HSE06 hybrid DFT run on Mg6CuAg (space group I4/mmm) (remark: without LO-TO splitting) finished: ω_max(Γ) = 247 cm-1
r2SCAN meta-GGA run on CaYIrRh3 (space group R3m) (remark: without LO-TO splitting) finished: ω_max(Γ) = 255 cm-1
r2SCAN meta-GGA run on Cu2ScGaSe4 (space group I-42m) (remark: without LO-TO splitting) finished: ω_max(Γ) = 273 cm-1
DFT (PBEsol) run on Sr2SiO4 (space group No. 70) (remark: without LO-TO splitting) finished: ω_max(Γ) = 881 cm-1
DFT (PBEsol) run on Na2GeBr4 (space group No. 65) (remark: without LO-TO splitting) finished: ω_max(Γ) = 198 cm-1
r2SCAN+D3(BJ)-ATM run on Rb2TlInO4 (space group No. 10), under biaxial strain of -2% in the (010) plane (remark: without LO-TO splitting) finished: ω_max(Γ) = 482 cm-1
DFT (PBEsol) run on Al4NP2As (space group No. 6), in the Ga4NP2As lattice (remark: without LO-TO splitting) finished: ω_max(Γ) = 606 cm-1
PET-MAD-S 1.6 (machine-learned potential) run on In7AsSb6 (space group No. 160) (remark: without LO-TO splitting) finished: ω_max(Γ) = 210 cm-1